First-principles data

## reaction N2H4* → NH2NH* + H* on Rh(211) precovered with 1.7 hfac per nm², 1.78 nm² cell, hfac: hexafluoroacetylacetonate
RPBE//rev-vdW-DF2 results
remark: the layer rearranges into a higher form than its reference, and a lower one may exist; the layer has a lower arrangement that the search missed; the barrier may be too high, as the path starts above the reactants' lowest state; the search may have missed a lower arrangement of the layer
barrier height from the adsorbed reactant to the transition state: 1.22 eV
reverse Ea relative to isolated adsorbed products: 1.06 eV

## Zr2Al2O7 glass, one H2 molecule, most stable location in one simulation box, center-to-nearest-atom distance in undisturbed glass: 2.26 Å, shortest contact: H···O 2.01 Å
rev-vdW-DF2 on r²SCAN+rVV10 geometries results
remark: not checked against measurements; a learned potential made the glass; for the intact gas, which may also react with the glass
incorporation energy E_inc (free-gas reference, negative means bound): 0.20 eV